{"compound": "gas-phase dissociative electron attachment e⁻ + WO(NMe2) → WO⁻ + NMe2", "method": "ωB97M-V//ωB97X-D3(BJ)", "remark": "not checked against measurements", "thermochemical threshold energy at 0 K [eV]": 2.44}
{"compound": "gas-phase dissociative electron attachment e⁻ + SiH3(CH2SiMe3) → SiH3⁻ + CH2SiMe3", "method": "B2GP-PLYP-D3(BJ)//ωB97X-D3(BJ)", "remark": "not checked against measurements", "thermochemical threshold energy at 0 K [eV]": 2.46}